First-principles data

GeSi4C in Imm2, No. 44, uniaxial [010] strain of +0.8%; GFN1-xTB (tight binding); total energy per atom referenced to zero strain: 0.536 meV atom⁻¹; axial stress under uniaxial loading (tensile positive): 1.178 GPa
Ga4N2AsSb in Pmm2; M06-SX; calculated Eg: 0.00 eV
SrCa3Zn2N2As2 in Pm, No. 6; GGA-PBEsol; average volume per atom: 20.0 Å³/atom
intermetallic TiMnRu2 in P4/mmm, No. 123; RPA@PBEsol (remark: doubtful: it includes the strain energy of another functional's geometry); ΔHf: -0.42 eV/atom
copper selenide Cu2Se3 in Cmcm, No. 63; LDA; calculated Eg: 0.00 eV
intermetallic DyAgCu4 in F-43m, No. 216, -1% equibiaxial strain in (111); GGA-PBEsol; magnetization M: 0.81 μB/atom; vs experiment: unstrained DyAgCu4 (AuBe5 type, F-43m): saturation moment per atom 1.47 μB (polycrystal, 4.2 K, extrapolated to infinite field, Faraday magnetization)
Hg3S2Se in R3m, No. 160; MACE-MPA-0 (machine-learned potential); bulk modulus B: 45 GPa
strontium iron sulfide SrFe2S6 in P-31m, No. 162; rev-vdW-DF2; D(E) averaged from about 0.2 eV below to about 0.2 eV above EF: 0.460 states/eV per atom
Zn5HgSe3Te3 in P3m1; Stillinger-Weber (force field) (remark: without LO-TO splitting); highest phonon wavenumber at q = 0 (without LO–TO splitting): 313 cm^-1
V9Nb2 in C2/m, at 12 GPa; r²SCAN; D(E) averaged from about 0.4 eV below to about 0.4 eV above EF: 1.441 states/eV per atom
Hg2GeTe4 in I-4, No. 82, -1% equibiaxial strain in (100); HSE06; average volume per atom: 33.1 Å³/atom
pyrochlore-type In2Si2O7, +1% equibiaxial strain in (001); GGA-PBEsol; calculated Eg: 1.79 eV